First-principles data

With HSE, we obtain for TiCr₅Se₆ (titanium chromium selenide) [P3̄1m] (remark: doubtful) a computed electronic band gap of 0.00 eV.